First-principles data

PET-OMat-S (machine-learned potential) predicts that Na2CuCl3 in P-3m1 has a ΔH_f of -1.40 eV per atom.
DFT (PBEsol) gives LaNiCoGe2 in I-4m2 an average volume per atom of 16.8 Å^3/atom.
r2SCAN meta-GGA predicts that CdSc4Te7 in P-3m1 (remark: doubtful: it includes the strain energy of another functional's geometry) has a ΔH_f of -1.22 eV per atom.
DFT (PBEsol) predicts that Pb3Sn in C2/m has a compression modulus of 49 GPa.
PET-MAD-S 1.6 (machine-learned potential) predicts that GaInN2 in P4/mmm has an elastic tensor component C44 of 162.8 GPa.
DFT (PBE) predicts that B4Fe7Mn in Cmm2 (under biaxial strain of +2.4% in the (001) plane) has an electronic density of states near the Fermi level (within about 0.4 eV) of 0.869 states/eV per atom, a spin polarization ratio near the Fermi energy of -5.67 % and a max. atomic spin moment m_s of 1.895 μB.
DFT (PBEsol) predicts that In2N5Sc3 in C2/m (uniaxial [001] strain of -0.5%) has a maximum first-shell bond length around scandium of 2.292 Å and a ⟨ε_⊥⟩ of 0.108 %.
r2SCAN meta-GGA predicts that Ag3AuIn in R3m (under biaxial strain of +1.5% in the (0001) plane, other dimensions fixed) has a ⟨d_NN⟩ of 2.913 Å, a min. Ag–1NN distance of 2.883 Å and a maximum first-shell bond length around silver of 3.068 Å.